Calculated properties

We ran DFT (LDA) on GaB5N4P2 (space group P3m1) and found that its density of states within about 0.4 eV of the Fermi level is 0.069 states/eV per atom.